Computed values

We ran PBEsol on Cu incorporated on the Si sublattice in 4H-SiC (4H, Si(h) site, neutral charge state, 3 unpaired electrons) (remark: from a small supercell, whose images affect the defect strongly) and found that its distance from Cu to C (the 3 nearest C) is 1.99 Å, its stretching force constant between Cu and C (the 3 nearest C) is 5.1 eV/Å², its distance from Cu to C (the 4th nearest C) is 2.00 Å and its stretching force constant between Cu and C (the 4th nearest C) is 4.8 eV/Å².